Computed values

AmO$_4$Rb$_4$ (C2/m) by DFT-r2SCAN -> modulus of the Am atomic spin moment with SO coupling 4.42 μ_B, total spin moment (SOC included) 4.83 μB per formula unit
CoHf$_4$Mn$_3$ (P2/m) by DFT-r2SCAN -> modulus of the Co atomic spin moment with SO coupling 1.49 μ_B
InO$_2$W (C2/m) by r2SCAN+U -> modulus of the W atomic spin moment with SO coupling 1.40 μ_B
CmS2 (P21/c) by DFT-r2SCAN -> magnitude of the Cm spin magnetic moment with spin-orbit coupling 6.53 μ_B
BaN$_4$U$_2$ (Fd$\bar{3}$m) by DFT-r2SCAN -> modulus of the U atomic spin moment with SO coupling 0.85 μ_B, total spin moment (SOC included) 1.85 μB per formula unit
CrSe$_4$Sn$_2$ (Pbam) by DFT-r2SCAN -> modulus of the Cr atomic spin moment with SO coupling 2.89 μ_B, total spin moment (SOC included) 2.53 μB per formula unit
RbGaUCl6 (P-31c) by r2SCAN+U -> modulus of the U atomic spin moment with SO coupling 1.78 μ_B, total spin moment (SOC included) 1.90 μB per formula unit
Ni$_2$PtRh (P4/mmm) by DFT-r2SCAN -> modulus of the Ni atomic spin moment with SO coupling 0.97 μ_B, modulus of the Rh atomic spin moment with SO coupling 0.86 μ_B, modulus of the Pt atomic spin moment with SO coupling 0.42 μ_B, total spin moment (SOC included) 3.05 μB per formula unit
Fe$_{21}$P$_6$W$_2$ (Fm$\bar{3}$m) by DFT-r2SCAN -> modulus of the W atomic spin moment with SO coupling 0.44 μ_B, total spin moment (SOC included) 37.55 μB per formula unit
Br$_6$H$_8$N$_2$Os (I4/mmm) by r2SCAN+rVV10 -> modulus of the Os atomic spin moment with SO coupling 1.08 μ_B
NiO$_6$PdPu (P$\bar{3}$1c) by r2SCAN+U -> modulus of the Ni atomic spin moment with SO coupling 1.68 μ_B, modulus of the Pu atomic spin moment with SO coupling 2.07 μ_B, total spin moment (SOC included) 3.90 μB per formula unit
Ir$_5$MnRh$_2$ (I4/mmm) by DFT-r2SCAN -> modulus of the Mn atomic spin moment with SO coupling 3.38 μ_B, modulus of the Rh atomic spin moment with SO coupling 0.27 μ_B, modulus of the Ir atomic spin moment with SO coupling 0.14 μ_B, total spin moment (SOC included) 2.13 μB per formula unit
FeNpO$_6$Sr$_2$ (P2$_1$/c) by r2SCAN+U -> modulus of the Fe atomic spin moment with SO coupling 3.38 μ_B, modulus of the Np atomic spin moment with SO coupling 1.06 μ_B, total spin moment (SOC included) 4.94 μB per formula unit
AmAtO (P4/nmm) by r2SCAN+rVV10 -> modulus of the Am atomic spin moment with SO coupling 5.28 μ_B, total spin moment (SOC included) 5.87 μB per formula unit
Ba$_6$Br$_2$I$_3$Rh (C2/m) by r2SCAN+rVV10 -> modulus of the Rh atomic spin moment with SO coupling 0.24 μ_B
HgPuV2O8 (C2/m) by r2SCAN+U -> modulus of the Pu atomic spin moment with SO coupling 3.36 μ_B, total spin moment (SOC included) 3.83 μB per formula unit
CsBaPuCl6 (P-31c) by r2SCAN+rVV10 -> modulus of the Pu atomic spin moment with SO coupling 4.55 μ_B, total spin moment (SOC included) 4.86 μB per formula unit
CoLi$_4$O$_6$Po (C2) by r2SCAN+U -> modulus of the Co atomic spin moment with SO coupling 2.61 μ_B
Au$_6$CuPd$_{12}$ (R$\bar{3}$) by DFT-r2SCAN -> modulus of the Pd atomic spin moment with SO coupling 0.14 μ_B, total spin moment (SOC included) 1.65 μB per formula unit
GaLi$_4$O$_6$Os (C2) by DFT-r2SCAN -> modulus of the Os atomic spin moment with SO coupling 1.34 μ_B
Ba$_3$EuO$_9$Pa$_2$ (C2) by DFT-r2SCAN -> modulus of the Eu atomic spin moment with SO coupling 6.50 μ_B, total spin moment (SOC included) 6.92 μB per formula unit
CoHf$_5$Zn$_4$ (P4/mmm) by DFT-r2SCAN -> modulus of the Co atomic spin moment with SO coupling 1.58 μ_B, total spin moment (SOC included) 1.40 μB per formula unit
NiH$_4$I$_2$O$_{10}$·6H$_2$O (P2$_1$/c) by r2SCAN+rVV10 -> modulus of the Ni atomic spin moment with SO coupling 1.70 μ_B, total spin moment (SOC included) 2.00 μB per formula unit
Am$_5$S$_6$ (C2/m) by r2SCAN+rVV10 -> modulus of the Am atomic spin moment with SO coupling 5.97 μ_B, total spin moment (SOC included) 32.24 μB per formula unit
double perovskite Ba$_2$LuO$_6$Re by DFT-r2SCAN -> modulus of the Re atomic spin moment with SO coupling 0.84 μ_B
K$_4$N$_8$Pa$_3$U (R$\bar{3}$m) by DFT-r2SCAN -> modulus of the U atomic spin moment with SO coupling 0.84 μ_B
NbPt$_6$Ti (P4/mmm) by DFT-r2SCAN -> modulus of the Ti atomic spin moment with SO coupling 0.35 μ_B, modulus of the Nb atomic spin moment with SO coupling 0.28 μ_B
CoPtV$_6$ (Pm$\bar{3}$) by DFT-r2SCAN -> modulus of the Co atomic spin moment with SO coupling 0.98 μ_B, total spin moment (SOC included) 0.79 μB per formula unit
CoRuSnZr (F$\bar{4}$3m) by DFT-r2SCAN -> modulus of the Co atomic spin moment with SO coupling 1.47 μ_B, modulus of the Ru atomic spin moment with SO coupling 0.21 μ_B
Mn$_2$Na$_3$Se$_6$U (C2/m) by DFT-r2SCAN -> modulus of the Mn atomic spin moment with SO coupling 4.43 μ_B, modulus of the U atomic spin moment with SO coupling 1.40 μ_B, total spin moment (SOC included) 10.94 μB per formula unit
Li2NpPuS4 (P2/m) by DFT-r2SCAN -> modulus of the Np atomic spin moment with SO coupling 3.44 μ_B, modulus of the Pu atomic spin moment with SO coupling 4.59 μ_B, total spin moment (SOC included) 8.71 μB per formula unit
N$_2$NpTeZr (P2$_1$/m) by DFT-r2SCAN -> modulus of the Np atomic spin moment with SO coupling 2.37 μ_B